Formula, Space group, System, Functional, Ionization energy [eV], observed
w-AlN, -, "(11-20) facet, 9.4 Å film", HSE06@PBE, 6.76, "AlN (P63mc): ionisation energy 9.5 eV (air-exposed epitaxial film, unchanged after sputter and anneal, synchrotron ARUPS)"
ordered In0.8Al0.2P0.6Sb0.4, R3m, "(11-20) facet, 4.3 Å film", DFT-LDA, 5.40, -
ordered Mg0.5Zn0.5O, P3m1, "(11-20) facet, 6.6 Å film", GGA-PBE, 5.73, -
cubic BAs, -, "(110) facet, 11.8 Å film", GGA-PBEsol, 5.12, -